Simulation summary

formula & case & functional & remark & result \\
\hline
O interstitial defect in amorphous InGaZnO4, cooling rate = 3 K/ps & peroxide-type site, coordination in charge state 0: O_a (Ga 2.02 Å, In 2.22 Å), O_b (In 2.16 Å, In 2.24 Å) & HSE06 (relaxed in HSE06) & a learned potential made the glass; not checked against measurements, and a related check on crystals missed; one site in one model & (0/1−) level's depth below the conduction band minimum 0.79 eV; (1−/2−) level's depth below the conduction band minimum 1.31 eV; (0/2−) level relative to the valence band maximum 1.73 eV; (0/1−) level relative to the valence band maximum 1.99 eV; (1−/2−) level relative to the valence band maximum 1.47 eV \\
a-In-Ga-Zn-O (In:Ga:Zn = 2:1:1) containing an H_i defect & sample mean & DD-PBE0 & a learned potential made the glass; not checked against measurements; some of its traps are shallow in r2SCAN, and may ionise in a larger cell & Ec − E(+1/-1), lowest-energy site for each charge state -0.32 eV \\
an interstitial O2 molecule in amorphous In-Ga-Zn oxide (In:Ga:Zn = 10:1:1) & at a site beside a void where it rests at charge 0 as a triplet O2 molecule, with O bonded to In at 2.64 Å, and O bonded to no metal & HISS & a learned potential made the glass; not checked against measurements, and a related check on crystals missed; one site in one model & (0/1−) level's depth below the conduction band minimum 1.09 eV \\
vacant O site in amorphous In–Ga oxide (In:Ga = 1:2) & model 6 (180 atoms/cell) & DFT-r2SCAN & a learned potential made the glass; not checked against measurements; the RPA puts such levels lower in energy & Ec − E(+2/0), lowest-energy site for each charge state -0.26 eV \\
interstitial O in amorphous In-Ga oxide (In:Ga = 1:5) & at a site where it rests at charge 0 as a peroxide ion, with O bonded to Ga at 1.95 Å, Ga at 1.98 Å, and O bonded to Ga at 1.92 Å, In at 2.58 Å & HSE06 (relaxed in HSE06) & a learned potential made the glass; not checked against measurements, and a related check on crystals missed; the RPA puts such levels lower in energy; one site in one model & (0/2−) level's depth below the conduction band minimum 1.60 eV \\
V_O defect in amorphous In-Ga-Zn oxide, In/Ga/Zn = 3/2/1 & model 4 (174 atoms/cell) & HSE06 (relaxed in HSE06) & a learned potential made the glass; not checked against measurements; the RPA puts such levels lower in energy & Ec − E(+2/0), lowest-energy site for each charge state -0.41 eV \\
N on O's site in amorphous In-Ga-Zn oxide (In:Ga:Zn = 1:1:4) & at an O site originally bonded to Zn at 1.87 Å, Zn at 1.92 Å, Zn at 1.93 Å, In at 2.24 Å & HSE06 (relaxed in HSE06) & a learned potential made the glass; not checked against measurements, and a related check on crystals missed; the RPA puts such levels lower in energy; one site in one model & (1+/1−) level's depth below the conduction band minimum 0.64 eV \\
an interstitial O2 molecule in amorphous In-Ga-Zn oxide (In:Ga:Zn = 5:1:6) & at a site beside a void where it rests at charge 0 as a triplet O2 molecule, with O bonded to no metal, and O bonded to no metal & DFT-HSE06 & a learned potential made the glass; not checked against measurements, and a related check on crystals missed; one site in one model & (0/2−) level's depth below the conduction band minimum 0.20 eV; (0/1−) level's depth below the conduction band minimum 0.68 eV; (1−/2−) level's depth below the conduction band minimum -0.28 eV \\